Calculated properties

crystal  space group  system  theory  remark  result  observed
tetragonal Sc2ZrZn  P4/mmm  -  HSE06  -  calculated electronic band gap 0.00 eV  -
tetragonal Ir4PdPt3  I4/mmm  -  PBEsol  -  E_form 0.12 eV atom⁻¹  -
zinc selenide (ZnSe)  -  uniaxial [111] strain of +3%, laterally clamped  DSH  -  calculated electronic band gap 2.61 eV  unstrained ZnSe (F-43m): band gap 2.69 eV (direct)
Pd3Cd  Pm-3m  -  rev-vdW-DF2  without LO-TO splitting  highest-frequency Γ mode without LO–TO splitting 203 cm^-1  -
rhombohedral BeZn4SSe4  R3m  with the lattice vectors of BeCd4SSe4  PBEsol  doubtful  static k value 13.6  -
tetragonal BaCaSbF  P4/nmm  -  HSE06  without LO-TO splitting  highest-frequency Γ mode without LO–TO splitting 236 cm^-1  -
marcasite iron disulfide  Pnnm  pressure: 2 GPa  LDA  -  calculated electronic band gap 0.90 eV  -
Ga4NP2As  I-42m  +3.6% shear strain between [110] and [001]  HSE06  -  lowest optical phonon frequency at Γ (imaginary shown as negative) 107.1 cm^-1  -
tetragonal SnGeTe2  P4/mmm  -  PBEsol  -  highest zone-center phonon frequency of the computed cell 116.5 cm^-1  -
trigonal strontium zinc oxide (SrZnO2)  P3_121  -  SevenNet-l3i5 (machine-learned potential)  -  G_Hill 29.10 GPa; E_VRH 78.81 GPa; c11 136.1 GPa; c12 84.05 GPa; c13 64.23 GPa; c33 119.9 GPa  -
tetragonal CrRh2Sn  I4/mmm  -  SevenNet-l3i5 (machine-learned potential)  -  average volume per atom 15.4 Å^3/atom  -
monoclinic VNi5  C2/m  -  optB86b-vdW  doubtful: it includes the strain energy of another functional's geometry  E_form -0.18 eV atom⁻¹  -
full-Heusler TaFe2Al  Fm-3m  under biaxial strain of +0.8% in the (110) plane  mBEEF  -  calculated electronic band gap 0.90 eV  -
trigonal SrAl2C2  P-3m1  -  r2SCAN  -  E_form -0.28 eV atom⁻¹  -
Ba2ZrPbO6  Fm-3m  +1% uniaxial strain along [111]  r2SCAN  -  lowest optical phonon frequency at Γ (imaginary shown as negative) -78.68 cm^-1; mean high-frequency relative permittivity 4.744; orientationally averaged refractive index in the long-wavelength limit 2.178; birefringence (ne − no) 0.009  -
orthorhombic Ca3SeC3  Cmmm  uniaxial [010] strain of +1.5%, laterally clamped  vdW-DF-C09  -  lowest optical phonon frequency at Γ (imaginary shown as negative) 28.44 cm^-1  -